crystal; symmetry; case; theory; remark; result
α-Ga2O3; R-3c; interstitial Au; DD-RSH-CAM; "a lower state may be missing; the guest may have taken a host atom's site; this method missed its lab check on levels"; luminescence band width at 300 K for capture of an electron by the defect with charge +3 0.79 eV
Zn_Ru substitutional defect in amorphous Ru37Ta37N26; -; site-averaged; r2SCAN; "not checked against measurements; a learned potential made the glass; only 1 site gave a value; sites were chosen for an easy hop of the host's atom"; energy gained on bringing a Ru vacancy from far away to a neighbouring site -0.08 eV
Al3Zr; I4/mmm; freestanding 5.38-nm-thick (001)-oriented thin film, D0₂₃-type film of 37 atomic planes, Al termination on both sides, surface cut 2.14 Å above the first Al/Zr plane beneath, T = 300 K, I ∥ [110]; r2SCAN; not checked against measurements; "ballistic conductance normalised to width 29.8 G₀/nm; conductance per unit cross-section in the ballistic limit 0.429 ×10¹⁵ S/m²; ballistic conductance per unit area relative to bulk 0.999; (σ/τ)/(σ/τ)_bulk at equal constant τ 0.935"
amorphous Y2O3; -; reaction Y-O + NH3 → Y-NH2 + H-O of one molecule with one Y-O bond, at one 2.12 Å bond picked for a low transition state, with the attacked Y bonded to 5 O, and the leaving O to 4 Y at angles of 96°, 98° and 160° to the bond; r2SCAN+rVV10; "this method missed its lab check on reaction energies; a learned potential made the glass; other bonds change too; the search is unsure in glasses with a metal; the attacked bond doesn't fully break"; "ΔG of reaction at 25 °C, 1 bar per gas 0.04 eV; ΔG of reaction at 400 °C, 1 bar per gas 0.69 eV; ΔG of reaction at 900 °C, 1 bar per gas 1.51 eV"
single Au atom adsorbed on Co(0001) at a biaxial strain of −1.5%; -; -; RPBE; -; "adatom–Co bond length (shortest) at the most stable site 2.59 Å; height above the topmost atom of the clean surface at the most stable adsorption site 2.17 Å; Bader charge at the most stable site -0.31 e; magnitude of the adatom's Hirshfeld magnetic moment (spin only) at the lowest-energy site 0.11 μ_B; E_hcp − E_fcc -0.023 eV"
NH2NH adsorbed on Rh(111) precovered with 1.9 (EtCp) per nm²; -; 1.57 nm² cell; optB88-vdW//rev-vdW-DF2; the same calculation in rev-vdW-DF2 missed its lab check on clean surfaces; formation energy relative to NH3(g) and H2(g) 0.97 eV
aqueous conversion of [Ce(NO3)(H2O)7]²⁺ (capped square antiprismatic, doublet, ligand bound by 2 O) to [Ce(NO3)(H2O)8]²⁺ (capped square antiprismatic, doublet, ligand bound by 1 O); -; "balanced by liquid water; ligand, in any protonation state: nitrate"; ωB97M-V/SMD//B3LYP-D4 with no outer waters; not checked against measurements; standard free energy change ΔG° at 25 °C 13.2 kJ/mol
indium gallium oxide (amorphous, 2 In per 1 Ga); -; "O atom (bonded to 2 In and 1 Ga; 3.66 Å from the defect) at an O vacancy (charge +2; the missing O was bonded to 3 In and 1 Ga; nearest metals Ga at 1.8 Å, In at 2.1 Å, In at 2.1 Å, In at 2.6 Å and Ga at 3.8 Å)"; LAK on r2SCAN geometries; "such values missed their lab check; a learned potential made the glass; includes a lasting rearrangement of the glass"; ¹⁷O NMR quadrupolar coupling parameter C_Q 5.05 MHz
adsorbate-free Mo(110); -; "C atom (bonded to 3 H and N; one of 4 alike) of intact adsorbed Mo(NtBu)2(NMe2)2, coverage 0.65 × 10¹⁴ cm⁻²"; r2SCAN on r2SCAN+rVV10 geometries; at best metastable, as a reacted form is lower; "Bader atomic charge q(C) in the electronic ground state 0.27 e; Bader charge on core-ionised C, counting the hole's positive charge -0.82 e; ΔN_Bader of the adsorbate (core-hole state minus ground state, overestimates charge transfer) 0.60"
gallium zinc oxide (amorphous, 5 Ga per 1 Zn); -; "Zn atom (bonded to 4 O; 3.71 Å from the defect) at an O vacancy (charge +2; the missing O was bonded to 3 Ga; nearest metals Ga at 1.5 Å, Ga at 2.0 Å, Ga at 2.8 Å, Ga at 3.0 Å and Ga at 3.4 Å)"; HSE06 on r2SCAN geometries; "such values missed their lab check; a learned potential made the glass; the sign means little, as η is near 1"; ⁶⁷Zn quadrupole coupling C_Q (eQV_zz/h) 38.8 MHz
low quartz (SiO2); -; Os_Si center, charge +2, spin 1, about C2 symmetry, nucleus: Os with 4 O at 1.77 to 1.78 Å, part of the defect and with the most spin; PBEsol on HSE06 geometries; the ground state is unsure; Voronoi spin population of the atom 1.034 electrons
reaction 3 HfN(s) + (CH3)3CNH2(g) → Hf3N4(s) + 5/4 C(s) + 11/4 CH4(g); -; -; r2SCAN+rVV10//rev-vdW-DF2; not checked against measurements; "E_elec(products) − E_elec(reactants) -1.83 eV; reaction free energy ΔG(T = 200 °C, pi = 1 bar for each gas) -3.02 eV; reaction free energy ΔG(T = 300 °C, pi = 1 bar for each gas) -3.22 eV; reaction free energy ΔG(T = 400 °C, pi = 1 bar for each gas) -3.42 eV"